Computed values

r²SCAN+rVV10 run on a single Ir adatom at an A step (with a square microfacet), with Sn in every second site of its edge, of Ir(111) (remark: the adatom is metastable, as it's lower once it enters or rearranges the surface; the added element's arrangement is assumed) finished: minimum Ir distance at the step's foot = 2.52 Å, Bader atomic charge at the step foot = -0.20 e, magnitude of the Hirshfeld-partitioned spin moment at the step foot = 0.00 Bohr magnetons